{"formula": "pristine ruthenium (0001) substrate", "case": "N atom (in C2H6N; bonded to 2 C, and to 2 Ru of the surface) of the adsorbed product of the step SiMe3(NMe2) → SiMe3* + NMe2*, at a coverage of 0.99/nm²", "xc": "PBEsol ΔSCF on r²SCAN+rVV10 geometries", "remark": "not checked against measurements; the product may have lower forms", "core-level N 1s binding-energy shift (relative to N bonded to 2 C and Si in gaseous SiMe3(NMe2), after adding the adsorbate-free surface's work function) [eV]": -0.08}
{"formula": "OH-terminated α-cristobalite SiO₂(101) bearing 4.9 single Si–OH groups per square nanometer", "case": "N atom (in C12H34N4Zr; bonded to 2 C and Zr; one of 2 alike) of reacted Zr(NEtMe)4 (turned into C12H34N4Zr (with H2 from the slab, on O)), at a coverage of 0.61/nm²", "xc": "HSE06 ΔSCF on r²SCAN+rVV10 geometries", "remark": "not checked against measurements; other products may be lower", "core-level N 1s binding-energy shift (relative to N bonded to 2 C and Zr in gaseous Zr(NEtMe)4) [eV]": 1.02}
{"formula": "monoclinic HfO2", "sg": "P21/c", "case": "Al on Hf's site next to N on O's site, charge +2, on the O site with 3 Hf at 2.04 to 2.14 Å, atom: N with 2 O at 1.43 to 1.47 Å, 1 Al at 1.89 Å and 1 Hf at 2.43 Å, part of the defect", "xc": "HSE06 ΔSCF on r²SCAN geometries", "remark": "such values missed their lab check", "core-level N 1s binding-energy shift (relative to N on O's site at charge -1) [eV]": 6.14}
{"formula": "β-Si₃N₄", "case": "O–vacancy complex (O(N)–Va(Si)), charge -3, on the N site with 3 Si at 1.73 Å, atom: N with 2 Si at 1.61 to 1.62 Å, 1.9 Å from the defect", "xc": "r²SCAN ΔSCF", "remark": "such values missed their lab check", "core-level N 1s binding-energy shift (relative to the same site in the perfect crystal) [eV]": -4.13, "core-level N 1s binding-energy shift (relative to the mean over N's sites in the perfect crystal) [eV]": -4.03, "initial-state part of the N 1s shift (relative to the same site in the perfect crystal) [eV]": -3.98, "final-state (screening) part of the N 1s shift (relative to the same site in the perfect crystal) [eV]": -0.15}